Calculated properties

compound & case & functional & remark & calculated width of the largest electronic gap close to E$_F$ [eV] & measured \\
\hline
monoclinic Gd$_2$SiO$_5$ & $\mathrm{Sm_{Gd}}$ (9-fold site), 1 of 8 replaced & DFT-HSE06 & doubtful & 4.130 & undoped Gd2SiO5 (monoclinic, P21/c): band gap 5.95 eV (single crystal) \\